{"compound": "gas-phase reaction InMe2(StBu) → InMe2(SH) + Me2C=CH2", "method": "transition-state theory on r2SCAN-D4//PBE0-D3(BJ)", "remark": "not checked against measurements", "log10 k∞ (s⁻¹) at 400 °C": -0.8}
{"compound": "gas-phase reaction HfEt(OMe)3 → HfH(OMe)3 + C2H4", "method": "transition-state theory on ωB97M(2)//PBE0-D3(BJ)", "remark": "not checked against measurements", "log10 k∞ (s⁻¹) at 300 °C": -1.4, "log10 k∞ (s⁻¹) at 400 °C": 0.7}